Calculated properties

crystal & space group & system & method & remark & result \\
\hline
RbCoBiCl$_6$ & P312 & (11-20) surface, 6.7 Å film & DFT (LDA) & doubtful: it includes the strain energy of another functional's geometry & surface formation energy 0.16 J/m2 \\
In$_2$Ga$_2$PAs$_3$ & Pm & $\mathrm{Sn_{As}}$ (site 6 of 6), 1 in 12 & DFT (r2SCAN) & - & length of lattice vector a 7.238 angstrom; b-axis length 4.087 angstrom; c lattice constant 13.82 angstrom; average of the 4 shortest interatomic distances from the doping site 2.668 angstrom; lattice volume change on a per-atom basis 1.486 % \\
Sr$_2$CaAg$_6$ & P6/mmm & (10-10) surface, 21.2 Å film & AM05 & - & vacuum work function 2.80 eV \\
Y$_2$TaNbSi$_2$ & P-4m2 & neutral $\mathrm{v_{Y}}$, 24-atom cell & vdW-DF3-opt2 & - & mean density of states in a window of roughly ±0.4 eV centred on E$_F$ 0.703 states/eV per atom \\
AuCu$_6$Sn$_5$ & Pm & neutral $\mathrm{v_{Cu}}$ (next to 2 Cu and 6 Sn), 24-atom cell, from the pure elements & hybrid DFT (HSE06) & doubtful: it includes the strain energy of another functional's geometry & E$_{form}$ 0.53 eV \\
Ti$_3$SiCN & P-3m1 & - & r2SCAN+rVV10 & - & mean density of states in a window of roughly ±0.4 eV centred on E$_F$ 0.322 states/eV per atom \\
changchengite (IrBiS) & - & - & hybrid DFT (HSE06) & - & modulus of rigidity (Hill average) 88.79 GPa; Young's modulus E in the Hill approximation 221.2 GPa; second-order elastic constant C$_{11}$ 291.2 GPa; second-order elastic constant C$_{12}$ 71.62 GPa; second-order elastic constant C$_{44}$ 77.02 GPa; isotropic Poisson ratio (VRH) 0.245 \\
Y$_3$RhPd$_2$InSn$_2$ & Amm2 & - & vdW-DF3-opt2 & - & mean density of states in a window of roughly ±0.2 eV centred on E$_F$ 0.551 states/eV per atom \\
IrCo & P-6m2 & (11-20) surface, 5.3 Å film & DFT (r2SCAN) & - & vacuum work function 5.03 eV \\
Mg6IrBi2 & P31m & Mn-on-Ir substitution (Mn_Ir), 1 in 6 & DFT (PBEsol) & - & energy of substitution 1.86 eV \\
In$_7$P$_2$Sb$_5$ & Cm & neutral $\mathrm{v_{Sb}}$ (site 1 of 5), 42-atom cell, from the pure elements & DFT (r2SCAN) & - & E$_{form}$ 2.32 eV \\
Co$_7$Ge$_2$Si$_2$ & P-6m2 & neutral $\mathrm{Ge_{i}}$, 33-atom cell & DFT (PBEsol) & doubtful & M$_{tot}$ per cell 0.000 Bohr magnetons \\
lutetium tantalate (LuTaO$_4$) & C2/m & - & r2SCAN+rVV10 & - & electron effective mass 1.04 m₀ \\
SrIr2In9 & P6/mmm & - & DFT (PBEsol) & - & mean density of states in a window of roughly ±0.4 eV centred on E$_F$ 0.298 states/eV per atom \\
TaCu$_2$Zn$_3$ & P4/mmm & neutral $\mathrm{Zn_{Ta}}$, 24-atom cell, from the pure elements & DFT (LDA) & doubtful: it includes the strain energy of another functional's geometry & E$_{form}$ 0.66 eV \\
Be$_2$Hf & P6/mmm & (11-20) surface, 11.3 Å film & DFT (PBEsol) & - & surface formation energy 2.77 J/m2 \\
Hf5Ge3 & P63/mcm & V substituting for Ge, 1 in 12 & DFT (r2SCAN) & doubtful & energy of substitution 2.50 eV \\
K$_2$TeI$_2$Br$_2$ & Fmmm & - & hybrid DFT (HSE06) & - & average volume per atom 41.0 A^3/atom \\
TiZnGa & P-6m2 & (11-20) surface, 16.7 Å film & DFT (PBEsol) & - & surface formation energy 1.62 J/m2 \\
IrRh$_3$ & Pmmm & (110) surface, 6.6 Å film & DFT (PBEsol) & - & vacuum work function 5.27 eV \\
Zr2TiSi2 & P4/mbm & (100) surface, 6.8 Å film & GAM & - & vacuum work function 3.39 eV \\
Y5SbBi4 & Immm & (100) surface, 6.6 Å film & DFT (r2SCAN) & - & vacuum work function 3.88 eV \\
Sc$_3$Ru$_2$Ni & P4/mmm & (110) surface, 4.5 Å film & hybrid DFT (HSE06) & - & vacuum work function 3.87 eV \\
Zr$_2$RhAu$_6$ & C2/m & - & PET-OMAD-S (machine-learned potential) & - & average volume per atom 17.2 A^3/atom \\